Calculated properties

r2SCAN predicts that Cs₂ZnBr₄ (#62) (under uniaxial strain of +1% in the [010] direction) has a m_h* (harmonic average over directions) of 1.160 m₀.

PBEsol predicts that Rb₆Cl₅Br (#65) (remark: doubtful) has a m_h* (harmonic average over directions) of 1.422 m₀.

PBE+D3(BJ) predicts that Bi₂Sb₂Se₃Te₃ (#160) (under uniaxial strain of +1% in the [11̄00] direction) (remark: doubtful: the gap is so narrow that the bands may be inverted) has a m_h* (harmonic average over directions) of 0.119 m₀.

PBEsol predicts that Mg₅ZnO₆ (#65) (pressure: 5 GPa) has a m_h* (harmonic average over directions) of 0.808 m₀.

PBE predicts that W₃MoSe₇Te (#8) (+2.25% [001]/[010] shear strain) has a m_h* (harmonic average over directions) of 0.955 m₀.

PBEsol predicts that yavapaiite-type BaSnP₂O₈ (under uniaxial strain of +1.6% in the [001] direction) (remark: doubtful) has a m_h* (harmonic average over directions) of 2.246 m₀.

r2SCAN gives AgInCl4 (C2/m) (remark: doubtful) a m_h* (harmonic average over directions) of 2.682 m₀.

optB86b-vdW+U predicts that Zn2HfSnO6 (R3) (remark: doubtful) has a m_h* (harmonic average over directions) of 1.905 m₀.